When SnO2 (P42/mnm) is measured, the work function is 4.9 eV.
Q: What does DFT-PBE give for anatase-type stannic oxide(001) (I41/amd, No. 141) (15.6 Å thick film)?
A: The workfunction is 6.36 eV.

Task: estimate the r²SCAN+SOC result for the (010) surface of IrPtGeSi (Pmc21) (6.1 Å film) (remark: doubtful: it includes the strain energy of another functional's geometry).
Answer: surface energy 2.04 J/m^2

Task: estimate the DFT (LDA) result for O_i (q = 0) in Ti5Al2C3 MAX phase (vs. pure elements, 40 atoms/cell).
Answer: E_f -4.39 eV

Q: What does DFT-r2SCAN give for the (11-20) surface of Ti2Pt2GeSi (R3m) (4.2 Å film) (remark: doubtful: the gap is so narrow that the bands may be crossed or inverted)?
A: The calculated E_g (direct) is 0.151 eV.

Q: What does PW91 give for monoclinic ordered In0.5Ga0.5N(010) (Cm, No. 8) (8.4 Å thick film)?
A: The E_vac − E_VBM is 5.41 eV.

Q: What does DFT-r2SCAN give for monoclinic PdAuSn6Bi2 (P2, No. 3) (remark: doubtful)?
A: The DOS within ~0.2 eV of E_F is 0.353 states/eV per atom.

Task: estimate the MACE-MPA-0 (machine-learned potential) result for orthorhombic NiAsP (Pca21, No. 29).
Answer: Hill-averaged shear modulus G_H 55.03 GPa and Young's modulus (Voigt–Reuss–Hill average) 145.0 GPa

Task: estimate the DFT-PBE result for tetragonal ordered Sr2TiTa0.5Nb0.5O6 (I4/mmm, No. 139) (remark: doubtful: it includes the strain energy of another functional's geometry).
Answer: mixing energy relative to Sr2TiNbO6 and Sr2TiTaO6 in the P4/mmm structure -1.133 meV/atom

Q: What does PET-OMAD-S (machine-learned potential) give for tetragonal Al3Sb2P(100) (I-4m2, No. 119) (6.4 Å thick film)?
A: The surface energy is 0.70 J/m^2.

Q: What does vdW-DF-C09 give for GeSiO4 (P-421m)?
A: The calculated band gap is 2.65 eV.

Task: estimate the DFT-PBE result for monoclinic HfNbO4 (P21/c, No. 14).
Answer: cell parameter a 5.772 Å, unit-cell parameter b 4.854 Å, c-axis lattice parameter 5.828 Å, density 7.471 g/cm^3, mean nearest-neighbour distance 2.059 Å and lattice parameter β (conventional cell) 114.1 degrees

Q: What does DFT (LDA) give for an isolated sheet of CdCl2-type nickel dichloride (number of layers: 1)?
A: The maximum spin magnetic moment on a single atom is 1.391 Bohr magnetons.

Q: What does PBE0@PBE give for the (111) surface of Cs2SnI6 (Fm-3m) (7.0 Å film)?
A: The calculated E_g (direct) is 2.195 eV.

Task: estimate the PET-MAD-S 1.6 (machine-learned potential) result for monoclinic ordered Sc0.6Al0.4N (C2/m, No. 12) (remark: without LO-TO splitting).
Answer: ω_max(Γ) 664 cm-1

Q: What does DFT (LDA) give for Sb_Te (site 3 of 3) in trigonal ordered TiS0.5Se0.75Te0.75 (P3m1, No. 156) (substituted fraction x = 1/9) (remark: doubtful: it includes the strain energy of another functional's geometry)?
A: The substitutional energy is 0.77 eV.

Task: estimate the DFT-PBE result for Sb_S in orthorhombic MgBe4SSe4 (Imm2, No. 44) (substituted fraction x = 1/5).
Answer: net spin magnetic moment per cell 1.002 Bohr magnetons and maximum spin magnetic moment on a single atom 0.258 Bohr magnetons

Q: What does optB88-vdW give for an isolated sheet of W3Se5S (remark: doubtful)?
A: The E_vac − E_VBM is 5.38 eV.

Q: What does DFT-PBE give for Al_Ge in orthorhombic Ti3VSi2Ge2 (Pmmm, No. 47) (25% Al-doped, at a (001) biaxial strain of -1.6% (ordered structure's axes))?
A: The DOS within ~0.4 eV of E_F is 0.707 states/eV per atom.

Task: estimate the DFT-PBE result for rhombohedral scandium aluminate(11-20) (R3c, No. 161) (10.2 Å thick film).
Answer: electron affinity 2.78 eV

Task: estimate the r²SCAN+D3(BJ) result for Bi_Te (next to 3 Zr) in trigonal ordered Hf0.5Zr0.5SeTe (P3m1, No. 156) (12.5% Bi substitution).
Answer: DOS within ~0.4 eV of E_F 0.224 states/eV per atom

Task: estimate the PET-OMat-S (machine-learned potential) result for orthorhombic YNiSi3(100) (Cmmm, No. 65) (3.9 Å thick film).
Answer: surface energy 1.44 J/m^2

In the lab, CdS (P63mc) shows an electron affinity of 4.5 eV (n-type).
Q: What does HSE06@PBE give for cubic cadmium(II) sulfide(110) (F-43m, No. 216) (12.4 Å thick film)?
A: The electron affinity is 4.30 eV.

Q: What does PW91 give for a thin (110)-oriented layer of nickel monoaluminide (around 8 Å in thickness)?
A: The DOS within ~0.2 eV of E_F is 0.523 states/eV per atom.

Q: What does DFT-PBEsol give for TaFeP (Pnma)?
A: The V/N is 12.4 Å3/atom.

Q: What does r²SCAN+rVV10 give for an isolated sheet of rhombohedral AgP2BiSe6 (R-3, No. 148) (N = 3 layers) (remark: doubtful)?
A: The E_vac − E_VBM is 5.82 eV.

Q: What does DFT-PBEsol give for V_Cu (q = 0) (site 3 of 5) in monoclinic Cu7Zn (P2/m, No. 10) (32 atoms per supercell)?
A: The average outward displacement of the defect's nearest neighbors is -0.024 Å and the largest atomic shift in the host crystal is 0.039 Å.

Q: What does PBE+U give for tetragonal Li2CrF6(100) (P42/mnm, No. 136) (4.6 Å thick film)?
A: The E_vac − E_VBM is 8.03 eV.

Q: What does DFT-PBE give for tetragonal ordered K2Se0.5S0.5 (P4/mmm, No. 123)?
A: The V/N is 36.7 Å3/atom.

Q: What does rev-vdW-DF2 give for tetragonal LaCu2Ge2(100) (I4/mmm, No. 139) (4.2 Å thick film) (remark: doubtful)?
A: The DOS within ~0.2 eV of E_F is 0.362 states/eV per atom.

Task: estimate the DFT-PBE result for Cs2TeSeO8 (I-4m2) (remark: doubtful: it includes the strain energy of another functional's geometry).
Answer: mixing energy relative to CsSeO4 and CsTeO4 in the I41/amd structure 0.862 meV/atom

Q: What does DFT (LDA) give for hexagonal TiClF(11-20) (P63/mmc, No. 194) (4.0 Å thick film)?
A: The workfunction is 4.42 eV.

Task: estimate the optB86b-vdW result for Br_Te (site 4 of 6) in a sheet of Bi3SbTe6 (substituted fraction x = 1/12).
Answer: calculated widest gap in the density of states around E_F 0.512 eV and calculated gap between the highest occupied and lowest unoccupied levels 0.000 eV